Simulation summary

compound & case & method & remark & lg(k/s⁻¹) for the reaction starting from the adsorbed state, 250 °C \\
\hline
amorphous HfO2 surface bearing 6.7 OH groups per nm² & reaction O-[C3H9Si]* + HfCp2Cl2 → O-Hf(C5H5)2Cl* + [C3H9Si]Cl (HfCp2Cl2 = dichlorobis(cyclopentadienyl)hafnium) at a full inhibitor layer of (dimethylamino)trimethylsilane (bound by SiMe3(NMe2) + H* → SiC3H9* + C2H7N; 2.5 per nm²), 1.19 nm² periodic slab, gas held at 10 Pa & transition-state theory on optB88-vdW//r2SCAN+rVV10 & not checked against measurements; a higher saddle may lie on the way; an unconfirmed saddle; one patch of a glass that a learned potential made; with estimated vibrations & -20.1 \\